DFT results

Within HSE06, the Mg–Hf complex (MgSi–HfSi) in beta-silicon nitride (energetically preferred configuration in each charge state) (remark: not checked against measurements) is found to have a change in defect formation energy at -1.5% volumetric strain under hydrostatic deformation, charge state -2, Fermi level at the VBM of 504 meV, a change in defect formation energy at +1.5% volumetric strain under hydrostatic deformation, charge state -2, Fermi level at the VBM of -504 meV, a ΔE_form (-2% biaxial strain, (001) plane, q = -2, EF at VBM) of 700 meV, a ΔE_form (+2% biaxial strain, (001) plane, q = -2, EF at VBM) of -827 meV, a ΔE_form (-1% strain, uniaxial stress ∥ [100], q = -2, EF at VBM, most stable orientation) of 10 meV and a ΔE_form (+1% strain, uniaxial stress ∥ [100], q = -2, EF at VBM, most stable orientation) of -228 meV.

The Ga–C complex (GaSi–CO) in quartz (silicon dioxide) (P3_221) (energetically preferred configuration in each charge state) was studied in HSE06 (remark: the pair may not be bound; the supercell may bias an open shell's anisotropy; depends on the cell's size; not checked against measurements), where its change in defect formation energy at -1.5% volumetric strain under hydrostatic deformation, charge state -2, Fermi level at the VBM equals -4 meV, its change in defect formation energy at +1.5% volumetric strain under hydrostatic deformation, charge state -2, Fermi level at the VBM equals 5 meV, its ΔE_form (-2% biaxial strain, (001) plane, q = -2, EF at VBM) equals 87 meV, its ΔE_form (-1% strain, uniaxial stress ∥ [100], q = -2, EF at VBM, most stable orientation) equals -43 meV and its ΔE_form (+1% strain, uniaxial stress ∥ [100], q = -2, EF at VBM, most stable orientation) equals -122 meV.

The Ti–N complex (TiMg–NO) in periclase (magnesia) (energetically preferred configuration in each charge state) was studied in HSE06 (remark: the supercell may bias an open shell's anisotropy; not checked against measurements), where its ΔEf (q = 0) at a hydrostatic volume change ΔV/V0 = -1.5% equals 64 meV, its ΔEf (q = 0) at a hydrostatic volume change ΔV/V0 = +1.5% equals -60 meV, its ΔEf at -2% biaxial strain in the (001) plane, lowest-energy defect orientation, q = 0 equals 110 meV, its ΔEf at +2% biaxial strain in the (001) plane, lowest-energy defect orientation, q = 0 equals -137 meV, its change in defect formation energy at -1% strain under uniaxial stress along [110] for charge state 0, most favorable orientation equals 23 meV and its change in defect formation energy at +1% strain under uniaxial stress along [110] for charge state 0, most favorable orientation equals -36 meV.

Within HSE06, the H–Be complex (H_{i}–Be_{Ga}) in zinc blende gallium antimonide (energetically preferred configuration in each charge state) (remark: not checked against measurements) is found to have a ΔEf (q = 0) at a hydrostatic volume change ΔV/V0 = -1.5% of -11 meV, a ΔEf (q = 0) at a hydrostatic volume change ΔV/V0 = +1.5% of 10 meV, a ΔEf at -2% biaxial strain in the (001) plane, lowest-energy defect orientation, q = 0 of -26 meV, a ΔEf at +2% biaxial strain in the (001) plane, lowest-energy defect orientation, q = 0 of 11 meV, a change in defect formation energy at -1% strain under uniaxial stress along [110] for charge state 0, most favorable orientation of -12 meV and a change in defect formation energy at +1% strain under uniaxial stress along [110] for charge state 0, most favorable orientation of -5 meV.

Within HSE06, the Mg–Ge complex (MgAl–GeAl) in wurtzite aluminum nitride (energetically preferred configuration in each charge state) (remark: the pair may not be bound; not checked against measurements) is found to have a change in defect formation energy at -1.5% volumetric strain under hydrostatic deformation, charge state -2, Fermi level at the VBM of 284 meV, a change in defect formation energy at +1.5% volumetric strain under hydrostatic deformation, charge state -2, Fermi level at the VBM of -286 meV, a ΔE_form (-2% biaxial strain, (001) plane, q = -2, EF at VBM) of 668 meV, a ΔE_form (+2% biaxial strain, (001) plane, q = -2, EF at VBM) of -759 meV, a ΔE_form (-1% strain, uniaxial stress ∥ [100], q = -2, EF at VBM, most stable orientation) of 125 meV and a ΔE_form (+1% strain, uniaxial stress ∥ [100], q = -2, EF at VBM, most stable orientation) of -145 meV.

The O–Ge complex (OC–GeSi) in 4H-silicon carbide (P6_3mc) (energetically preferred configuration in each charge state) was studied in HSE06 (remark: not checked against measurements), where its change in defect formation energy at -1.5% volumetric strain under hydrostatic deformation, charge state +2, Fermi level at the VBM equals 36 meV, its change in defect formation energy at +1.5% volumetric strain under hydrostatic deformation, charge state +2, Fermi level at the VBM equals -36 meV, its ΔE_form (-2% biaxial strain, (001) plane, q = +2, EF at VBM) equals 214 meV, its ΔE_form (+2% biaxial strain, (001) plane, q = +2, EF at VBM) equals 106 meV, its ΔE_form (-1% strain, uniaxial stress ∥ [100], q = +2, EF at VBM, most stable orientation) equals 146 meV and its ΔE_form (+1% strain, uniaxial stress ∥ [100], q = +2, EF at VBM, most stable orientation) equals 57 meV.

Sr on Hf's site next to Ti on Hf's site in HfZrO4 (Pc) (an ordered alloy, in its lowest form at each charge) was studied in HSE06 (remark: the pair may not be bound; the supercell may bias an open shell's anisotropy; not checked against measurements), where its change in defect formation energy at -1.5% volumetric strain under hydrostatic deformation, charge state -4, Fermi level at the VBM equals 411 meV, its change in defect formation energy at +1.5% volumetric strain under hydrostatic deformation, charge state -4, Fermi level at the VBM equals -393 meV, its ΔE_form (-2% biaxial strain, (001) plane, q = -4, EF at VBM) equals 388 meV, its ΔEf (q = -4, EF = E_VBM) at -1% strain under uniaxial stress along [100] equals -8 meV and its ΔEf (q = -4, EF = E_VBM) at +1% strain under uniaxial stress along [100] equals -3 meV.

Within HSE06, the H–Pd complex (H_{i}–Pd_{Si}) in diamond cubic silicon (energetically preferred configuration in each charge state) is found to have a ΔEf (q = 0) at a hydrostatic volume change ΔV/V0 = -1.5% of 8 meV, a ΔEf (q = 0) at a hydrostatic volume change ΔV/V0 = +1.5% of -10 meV, a ΔEf at -2% biaxial strain in the (001) plane, lowest-energy defect orientation, q = 0 of -169 meV, a change in defect formation energy at -1% strain under uniaxial stress along [110] for charge state 0, most favorable orientation of -78 meV and a change in defect formation energy at +1% strain under uniaxial stress along [110] for charge state 0, most favorable orientation of -104 meV.